Calculated properties

According to DFT-PBEsol, HfAuGa (space group F-43m) (remark: doubtful) has a static dielectric constant of 23.
At the DFT-PBEsol level, LiLuPdSi (space group F-43m) (remark: doubtful) shows a static dielectric constant of 25.
At the DFT-PBEsol level, SnSiO4 (space group I-4m2) shows a static dielectric constant of 28.
According to DFT-PBEsol, rock-salt KCl (space group Fm-3m) has a static dielectric constant of 5. In experiments on it, the static permittivity is 5.03 (298 K, at 0.01 MHz).
According to DFT-PBEsol, SrAsH (space group R3m) has a static dielectric constant of 14.